| formula | space group | functional | formation energy from the elements [eV per atom] | experimental value |
|---|---|---|---|---|
| Mo4Ge3Si | R3 | r²SCAN | -0.1 | - |
| KBaP | Pnma | r²SCAN+rVV10 | -0.9 | - |
| Ga2SiAs | P-4m2 | r²SCAN | -0.1 | - |
| BiO4I | Pca2_1 | r²SCAN+rVV10 | -0.9 | - |
| SnHgSrBa | Amm2 | r²SCAN | -0.7 | - |
| SnAl2Cu13S16 | I-42m | OFR2 | -0.4 | - |
| Nb4MgSe8 | F-43m | r²SCAN | -1.0 | - |
| Al4Ta11 | P4_2/mnm | r²SCAN | -0.2 | - |
| ZrMg2N2 | P-3m1 | r²SCAN+rVV10 | -1.2 | - |
| Ti4SiN3 | R-3m | r²SCAN | -1.6 | - |
| ZnSe2O5 | Pbcn | r²SCAN+rVV10 | -1.1 | formation enthalpy = -888.3 kJ/mol (298 K, approximate, derived from dissolution enthalpy, acid solution calorimetry) |
| SnTa6Ge | Pm-3 | r²SCAN | -0.1 | - |
| Tc2Sc | Fd-3m | r²SCAN | -0.3 | - |
| Ni4TiZr7 | Imma | GGA-PBEsol | -0.3 | - |
| Cu2BaKSb2 | P4mm | r²SCAN+rVV10 | -0.5 | - |
| Fe5O8 | R-3m | r²SCAN | -1.6 | - |